According to HSE, the (10-10) surface plane of Fe2Co3Ge in P-3m1 (6.9 Å thick layer) has a near-Fermi-level density of states (DOS, window half-width ≈ 0.2 eV) of 0.182 states/eV per atom, a spin polarisation of the electronic states near the Fermi level of 53.30 % and a largest on-site spin moment of 3.416 μ_B.